Calculations on monoclinic BaSrCo4O6 [No. 12] with HSE06 hybrid DFT (remark: doubtful: the cell and its end members may not have kept one structure) yield an energy of mixing from SrCo2O3 and BaCo2O3 in the Cmmm structure of 3.714 meV/atom.